First-principles data

At the r2SCAN level, V$_{5}$Ir$_{4}$Pt (P4/mmm) shows a resistivity–mean free path product along the worst axis of 13.9 ×10⁻¹⁶ Ω m².

According to r2SCAN, Mn$_{3}$Pd$_{3}$Pt$_{2}$ (Cmmm) has a resistivity–mean free path product along the worst axis of 17.5 ×10⁻¹⁶ Ω m² and a current spin polarization of 25 %.

At the r2SCAN level, TiFe$_{12}$ (I4/mmm) shows a resistivity–mean free path product along the worst axis of 16.8 ×10⁻¹⁶ Ω m² and a current spin polarization of 69 %.

According to r2SCAN, SrPd$_{2}$P$_{2}$ (I4/mmm) has a resistivity–mean free path product along the worst axis of 16.7 ×10⁻¹⁶ Ω m².

According to r2SCAN, Ca$_{3}$Pd$_{4}$Sb$_{2}$ (C2/m) has a resistivity–mean free path product along the worst axis of 481 ×10⁻¹⁶ Ω m².

According to r2SCAN, HfZr3Sn2N2 (P3m1) has a resistivity–mean free path product along the worst axis of 29.4 ×10⁻¹⁶ Ω m².

At the r2SCAN level, PdPtSi2 (P21/m) shows a resistivity–mean free path product along the worst axis of 20.3 ×10⁻¹⁶ Ω m².

At the r²SCAN+rVV10 level, La$_{2}$BiN (P4/nmm) shows a resistivity–mean free path product along the worst axis of 371 ×10⁻¹⁶ Ω m².

According to r2SCAN, Hf$_{2}$Nb$_{3}$Ga$_{4}$ (P2$_{1}$/c) has a resistivity–mean free path product along the worst axis of 29.0 ×10⁻¹⁶ Ω m².

According to r2SCAN, CaRu2PN (Cmcm) has a resistivity–mean free path product along the worst axis of 27.1 ×10⁻¹⁶ Ω m².

At the r2SCAN level, Co$_{2}$AuZn$_{3}$ (Cmmm) shows a resistivity–mean free path product along the worst axis of 14.7 ×10⁻¹⁶ Ω m² and a current spin polarization of 88 %.

At the r2SCAN level, Ca$_{2}$NiIr$_{3}$As$_{4}$ (P$\bar{4}$m2) shows a resistivity–mean free path product along the worst axis of 55.3 ×10⁻¹⁶ Ω m².